First-principles data

| Crystal | Symmetry | Method | Energy required to release solid arsenic [eV per As atom] | Relative mass loss Δm/m0 for the first As removal step [%] |
|---|---|---|---|---|
| CuAu-ordered GaAlAs2 | P-4m2 | DFT-r2SCAN | 0.89 | 30.4 |
| wurtzite GaAs | P63mc | DFT-r2SCAN | 0.89 | 51.8 |